First-principles data

formula & system & functional & remark & result \\
\hline
H-terminated Si(110) except at the reaction site & reaction SiH3Cl(g) → SiH3* + Cl* (dissociative adsorption) at two bonded surface atoms (bare Si and bare Si), 1.25 nm² cell & HSE06-D3(BJ)//r²SCAN+rVV10 with a ωB97M-V cluster correction & not checked against measurements & precursor-state adsorption energy before reaction (negative = bound) -0.50 eV; E(product) − E(separated reactants) -2.44 eV \\
a-SiO$_2$ with 4.1 OH/nm² & etch step (*O)3SiF + HF(g) → (*O)2SiF2 + *OH (HF breaking the Si-O back bond), at a site where one Si atom starts bonded to F at 1.59, O at 1.60, O at 1.63, O at 1.63 Å, 1.45 nm² cell & ωB97M-V//r²SCAN+rVV10 with a CCSD(T) cluster correction & not checked against measurements; one patch of a glass that a learned potential made; one site of one small amorphous model; the reference surface relaxed to a lower form; the surface is metastable, as it has a lower form & adsorption energy of the unreacted molecule (negative = exothermic) -0.49 eV; energy of the product relative to the separated reactants -1.06 eV \\
amorphous HfO2 with 6.7 F per nm² & ligand transfer F* + SiBr4 → Br* + SiFBr3, which hands Br to a top Hf atom (originally bonded to 5 F and 1 O), 1.19 nm² cell & r²SCAN+rVV10 & not checked against measurements; one patch of a glass that a learned potential made; the surface is metastable, as it has a lower form & adsorption energy of the unreacted molecule (negative = exothermic) -0.79 eV; overall reaction energy, separated reactants to separated products -0.30 eV; energy change from the separated reactants to the products as adsorbed, desorption not included -0.89 eV; reaction energy of the product desorption step 0.59 eV \\
Si0.5Ge0.5(100)-(2×1), with one H on each dimer atom & reaction Si-H* + SiH3(NiPr2) → Si-SiH3* + HNiPr2 (ligand exchange on a hydrogen-ended surface), 1.22 nm² cell & RPBE//r²SCAN+rVV10 & not checked against measurements; one random arrangement of the alloy & precursor-state adsorption energy before reaction (negative = bound) 0.41 eV; reaction energy ΔE, separated reactants → separated products -0.13 eV \\